First-principles data

Crystal  System  Theory  Remark  Length of the shortest adsorbate-to-surface C-Ru bond [Å]
C2H2 adsorbed on Ru(0001), with a full layer of H in fcc hollows  coverage 0.99 per nm², intact  rev-vdW-DF2  at best metastable, as a reacted form is lower in r2SCAN+rVV10; a bond of the surface opens  2.05